Calculated properties

## triply charged cation [In(C3H4N2)2(H2O)4]³⁺ in water, octahedral, singlet, ligand bound by 2 ring N, protonated at ring N ×2; ligand, in any protonation state: imidazole
B3LYP-D4/C-PCM with 12 explicit outer waters results
mean indium–ring nitrogen bond length: 2.196 Å
average In–O distance to the coordinated water molecules: 2.228 Å
no. of H-bonds donated to outer H₂O: 9
number of H-bonds accepted from outer-shell waters: 0.00